Simulation summary

| Crystal | Space group | Case | Method | Remark | Surface energy [J/m²] |
|---|---|---|---|---|---|
| HfTi4N5 | I4/m | (001) surface, 8.7 Å film | PET-OMat-S (machine-learned potential) | - | 1.10 |
| orthorhombic Ti3Nb2N5 | No. 71 | (001) surface, film 7.6 angstroms in thickness | r²SCAN+rVV10 | doubtful: it includes the strain energy of another functional's geometry | 2.97 |